* BaZnO2 (barium zincate) [No. 62]: r2SCANh calculated smallest direct band-gap energy Eg,dir 3.56 eV, density ρ 6.18 g cm⁻³